## LaAu3C3 (space group P-3m1)
r²SCAN results
formation energy per atom: -0.38 eV per atom

## MgVSe2 (space group R-3m)
r²SCAN results
formation energy per atom: -1.20 eV per atom

## Ti3S4F (space group P21/c)
r2SCAN+rVV10 results
formation energy per atom: -1.80 eV per atom

## NbCrPt5 (space group Amm2)
r²SCAN results
formation energy per atom: -0.56 eV per atom

## Mg3Au2Al5 (space group I4/mmm)
r²SCAN results
formation energy per atom: -0.21 eV per atom

## KNaVMoO6 (space group P4/nmm)
r²SCAN results
formation energy per atom: -2.31 eV per atom

## Ca2NiCoN2 (space group Pmmm)
PBEsol results
formation energy per atom: -0.71 eV per atom

## Mn3FeGe3 (space group P-31m)
r²SCAN results
formation energy per atom: -0.05 eV per atom